DFT results

VSe (vanadium monoselenide) [P6_3/mmc, no. 194], +0.8% [1-100] uniaxial strain
functional: r²SCAN
remark: not the ground state
magnetic moment: 1.50 μB per atom

Co3W [R-3m, no. 166]
functional: N12
magnetic moment: 0.20 μB per atom

UCu2Sn2 [P4/nmm]
functional: rev-vdW-DF2
magnetic moment: 0.52 μB per atom

Rh3VAs4 [Pm]
functional: PBEsol
magnetic moment: 0.06 μB per atom